LiMnNiGe [F-43m], partner: GaAs(110), face: (1 1 0) by a learned potential, on a structure that it relaxed and DFT didn't => work of adhesion Wad with GaAs(110) from a machine-learning potential (structure relaxed with that potential, not DFT) 1.57 J/m², wetting ratio Wad/2γ with GaAs(110) (ML potential at its own optimized geometry, not DFT-optimized) 0.60, MLIP-predicted interfacial energy γ with GaAs(110) for a geometry optimized by the MLIP rather than DFT 0.61 J/m²